IrSF in R3m, sulfur-site selenium (Se<sub>S</sub>), 1 in 16 / rVV10 / ΔE<sub>sub</sub>: 0.5 eV
ScTiIr in P-62m, (10-10) surface, 15.0 Å film / r2SCAN+SOC / near-Fermi-level density of states (DOS, window half-width ≈ 0.2 eV): 1.034 states/eV per atom
NbNi2 in Cmcm, (110) surface, 7.7 Å film / WC / near-Fermi-level density of states (DOS, window half-width ≈ 0.2 eV): 0.663 states/eV per atom
ScTl<sub>5</sub>S<sub>4</sub> in C2/m, 2D form, 1 layer / rVV10 (remark: doubtful: the gap is so narrow that the bands may be inverted) / effective mass of electrons: 0.27 m_e
NbRh8 in I4/mmm, (110) surface, 11.4 Å film / r²SCAN / work function Φ: 4.8 eV
MgAlGaGeN<sub>4</sub> in Ima2 / GGA-PBEsol / median optical transition energy E<sub>med</sub>: 7.164 eV / ΔE<sub>mix</sub> vs. Amm2 MgGa<sub>2</sub>GeN<sub>4</sub> and Amm2 MgAl<sub>2</sub>GeN<sub>4</sub>: 0.440 meV per atom
MgYPt2Si2 in P-3m1 / MACE-MPA-0 (machine-learned potential) / stiffness matrix element C44: 40.04 GPa / Poisson's ratio (Voigt–Reuss–Hill average): 0.295 / polycrystalline longitudinal sound velocity: 4.466 km s⁻¹ / polycrystalline shear wave velocity: 2.409 km s⁻¹ / Debye temperature from elastic wave velocities: 308.5 K
La<sub>2</sub>Rh<sub>4</sub>AgSb<sub>3</sub> in P-4m2, lanthanum-site strontium (Sr<sub>La</sub>), 1 in 8 / HSE06 / near-Fermi-level density of states (DOS, window half-width ≈ 0.4 eV): 0.425 states/eV per atom